DFT results

GGA-PBEsol gives a (110)-oriented surface of Ba3Pd2Ge4 (barium palladium germanide) [C2/m, no. 12] (11.9 Å thick layer) a surface energy per unit area of 0.81 J m-2.
SOGGA predicts that VCoGe (vanadium cobalt germanide) [Pnma, no. 62] (remark: doubtful: it includes the strain energy of another functional's geometry) has a formation energy of -0.42 eV atom⁻¹.
HSE predicts that a sheet of Sn2HfSiO6 [R3] (2 layers) has a theoretical lowest direct bandgap of 4.220 eV.
GGA-PBEsol gives a (001)-oriented surface of Ag-In-Sn compound Ag5In2Sn2 [P-1, no. 2] (11.2 Å thick layer) an electronic density of states near the Fermi level (within about 0.2 eV) of 0.323 states/eV per atom.
GGA-PBEsol gives Hf-site Y (Y(Hf)) in Mg-Hf-Zr-Rh compound Mg2HfZrRh4 [P4/mmm, no. 123] (1 out of 4) an electronic density of states near the Fermi level (within about 0.4 eV) of 0.283 states/eV per atom.
MS-B86bl gives the neutral C interstitial (C(i)) in Nb2VSi2 (niobium vanadium silicide) [P4/mbm, no. 127] (30-atom host supercell) an electronic density of states near the Fermi level (within about 0.4 eV) of 0.649 states/eV per atom.
PBEsol+D3 gives N substituting for Ge (site 1 of 6) in SnGe3Si [Cm] (1 in 18) (remark: doubtful: it includes the strain energy of another functional's geometry) a substitution energy E_sub of 0.81 eV.
HSE gives neutral antisite Ge on the Sn sublattice (Ge(Sn)) (site 1 of 2) in ordered Sn0.75Ge0.25O2 [Immm, no. 71] (24-atom host supercell) a theoretical largest energy gap near the Fermi level of 2.401 eV and a theoretical occupied-unoccupied gap of 2.401 eV.
HSE predicts that rock-salt ScSe has an electronic density of states near the Fermi level (within about 0.4 eV) of 0.497 states/eV per atom.
r2SCAN+rVV10 predicts that a neutral O vacancy (V(O)) in Sc2ZrO (scandium zirconium oxide) [Cmmm, no. 65] (36-atom host supercell) has an electronic density of states near the Fermi level (within about 0.4 eV) of 0.859 states/eV per atom.
rev-vdW-DF2 gives Rh-site Au (Au(Rh)) in L12 VRh3 (1 out of 24) (remark: doubtful: it includes the strain energy of another functional's geometry) a substitution energy E_sub of 0.70 eV.
HSE gives the (11-20) surface of IrPd5 [P-6m2] (5.5 Å film) a theoretical E_gap of 0.00 eV.
GGA-PBEsol gives Cl-site Te (Te(Cl)) in a sheet of HfS2Cl2 (1 out of 12) a total spin magnetic moment of the cell of 1 μB and a max. atomic spin moment ms of 0.350 μB.
HISS gives As-site Sb (Sb(As)) in Hf4C2AsS [P-6m2, no. 187] (1 out of 4) an electronic density of states near the Fermi level (within about 0.4 eV) of 0.245 states/eV per atom.
r²SCAN predicts that a neutral Rh vacancy in BaPdRhGe2 [I-4m2] (25-atom cell) has an avg. 1NN radial relaxation around the defect (+ outward, − inward) of -0.243 Å and a maximum change in position of a host atom of 0.264 Å.
r2SCAN0 predicts that Ge-site In (In(Ge)) in SnGe4SiN8 [I-4, no. 82] (1 out of 8) (remark: doubtful) has a theoretical largest energy gap near the Fermi level of 2.616 eV.
r²SCAN gives a film with its surfaces parallel to the (10-10) planes of Cs2LaAgI6 (cesium lanthanum silver iodide) (thickness ≈ 7 Å) an ionisation energy of 5.35 eV.
MEAM (force field) gives the Mn-Co-Ni compound MnCo2Ni12 [C2/m, no. 12] an atomic volume of 11.0 Å3/atom.
LDA gives the neutral O interstitial (O(i)) in Ru-Cu-Al compound Ru2CuAl3 [P4/mmm, no. 123] (24-atom host supercell) (remark: doubtful) an electronic density of states near the Fermi level (within about 0.4 eV) of 0.366 states/eV per atom.
HISS predicts that a (001)-oriented surface of La3Ni3Ge2 (lanthanum nickel germanide) [Cmcm, no. 63] (7.9 Å thick layer) has a theoretical E_gap of 0.00 eV.
PBEsol+DMFT predicts that a neutral Se vacancy (V(Se)) (next to 3 Cr) in Cr3GaHfSe8 (chromium gallium hafnium selenide) [R3m, no. 160] (26-atom host supercell) has a largest screened d-shell local moment in the paramagnetic phase of 3.760 μB and a max. d-shell μ_inst of 3.904 μB.
r²SCAN predicts that a neutral In vacancy (V(In)) (site 2 of 2) in InGaAlSb3 (indium gallium aluminum antimonide) [Pm, no. 6] (48-atom host supercell) has an avg. 1NN radial relaxation around the defect (+ outward, − inward) of -0.436 Å and a maximum change in position of a host atom of 0.594 Å.
GGA-PBEsol predicts that La2LuScO6 [P-6m2] has a single-crystal elastic constant C13 of 99.89 GPa, a single-crystal elastic constant C33 of 204.0 GPa, a single-crystal elastic constant C44 of 71.88 GPa, a Poisson's ratio (Hill) of 0.314, a longitudinal wave speed cL in a polycrystal of 5.899 km/s and a vt (polycrystal) of 3.070 km/s.
MS1 gives RuPtNi2Si8 (ruthenium platinum nickel silicide) [P-1, no. 2] an electronic density of states near the Fermi level (within about 0.4 eV) of 0.236 states/eV per atom.